Calculated properties

fcc Ir Σ7(321)[1̄11] symmetric tilt GB with O solute, solute in place of Ir, solute density per area 3.62 nm⁻² | r²SCAN | d_min(O-Ir): 1.98 angstrom | Q_Bader of solute O: -0.80 e | extra boundary-normal displacement of the grains compared with the clean boundary (positive = expansion): -0.05 angstrom